{"compound": "gaseous HfCl3(Me-amd)⁻", "system": "doublet, anion of: trichloro(N,N'-dimethylacetamidinato)hafnium", "method": "ωB97X-D3(BJ)", "E_ZPE [eV]": 3.617}